## Cd5S3Se2 (Imm2), (100) surface, 8.4 Å film
r2SCAN results
ionization potential (IP): 6.15 eV